Formula  Symmetry  Case  Method  Remark  Result
V2MoSi  Ama2  -  DFT (PBEsol)  doubtful  electron-phonon coupling constant λ 0.323; 300 K electron mean free path 3.469 nm
TiN  Cmcm  on the lattice of MoN  DFT (r2SCAN)  -  electron-phonon coupling constant λ 0.683; 300 K electron mean free path 2.639 nm
Zn2Sc2Zr  I4/mmm  -  DFT (r2SCAN)  doubtful  electron-phonon coupling constant λ 0.483
HfTa2W3  Amm2  -  DFT (r2SCAN)  -  electron-phonon coupling constant λ 0.616; 300 K electron mean free path 5.699 nm
Mo2CoB2  Immm  -  DFT (r2SCAN)  -  electron-phonon coupling constant λ 0.350; 300 K electron mean free path 5.430 nm
Ta2NbW5  Pmm2  -  DFT (r2SCAN)  -  electron-phonon coupling constant λ 0.569; 300 K electron mean free path 3.495 nm
L13 Pt3Cu  -  -  DFT (PBEsol)  -  electron-phonon coupling constant λ 0.257; 300 K electron mean free path 11.73 nm
Nb3Mo3AgAl  Pmm2  -  DFT (PBEsol)  doubtful  electron-phonon coupling constant λ 1.171; 300 K electron mean free path 1.241 nm
La2GaSi2  Immm  -  DFT (r2SCAN)  -  electron-phonon coupling constant λ 0.735; 300 K electron mean free path 3.374 nm
Ti3Al  Pmmn  -  DFT (r2SCAN)  -  electron-phonon coupling constant λ 0.457; 300 K electron mean free path 2.640 nm
IrPdGeSi  Pmn21  -  DFT (r2SCAN)  -  electron-phonon coupling constant λ 0.347; 300 K electron mean free path 7.580 nm
ordered Sr0.5Ba0.5  Pm-3m  -  DFT (PBEsol)  -  electron-phonon coupling constant λ 0.187; 300 K electron mean free path 14.06 nm
Mo3C2  C2/m  -  DFT (PBEsol)  -  electron-phonon coupling constant λ 1.032; 300 K electron mean free path 2.050 nm
Y4BNS2  P2/m  -  DFT (r2SCAN)  doubtful  electron-phonon coupling constant λ 0.235; 300 K electron mean free path 12.05 nm
Ru3CuAl4  Pmmm  -  DFT (r2SCAN)  -  electron-phonon coupling constant λ 0.135; 300 K electron mean free path 28.48 nm
Hf2Zr2CN3  Pmm2  on the lattice of Hf2Ti2CN3  DFT (r2SCAN)  -  electron-phonon coupling constant λ 0.539; 300 K electron mean free path 8.746 nm
TiAl5  Amm2  -  DFT (PBEsol)  -  electron-phonon coupling constant λ 0.398; 300 K electron mean free path 7.599 nm
MgTiIrRh  F-43m  -  DFT (r2SCAN)  doubtful  electron-phonon coupling constant λ 0.028; 300 K electron mean free path 78.97 nm
Y2AlSi2  Immm  -  DFT (r2SCAN)  -  electron-phonon coupling constant λ 0.399; 300 K electron mean free path 7.374 nm
RhGe2  Pnnm  -  DFT (r2SCAN)  -  electron-phonon coupling constant λ 0.542; 300 K electron mean free path 5.502 nm
Sc2RuAl  Fm-3m  on the lattice of Sc2RuCo  DFT (r2SCAN)  -  electron-phonon coupling constant λ 0.316; 300 K electron mean free path 7.326 nm
YPd2In  Fm-3m  -  DFT (PBEsol)  -  electron-phonon coupling constant λ 0.617; 300 K electron mean free path 5.090 nm
Y2AgGe  Amm2  -  DFT (r2SCAN)  -  electron-phonon coupling constant λ 0.209; 300 K electron mean free path 7.251 nm
IrRh2  Immm  -  DFT (r2SCAN)  -  electron-phonon coupling constant λ 0.417; 300 K electron mean free path 7.105 nm